DFT results

GaN, phosphorus incorporated on the nitrogen sublattice adjacent to iron incorporated on the gallium sublattice, charge 0, spin 5/2, about C3v symmetry, nucleus: Ga with 4 N at 1.93 to 1.96 Å, 2.94 Å from the atom with the most spin, mean of 3 alike / HSE06 (remark: the isotropic part lacks core polarization) / A_iso(⁶⁹Ga): 6.57 MHz / dipolar hyperfine coupling T(⁶⁹Ga) (A∥ = A_iso + 2T): 0.88 MHz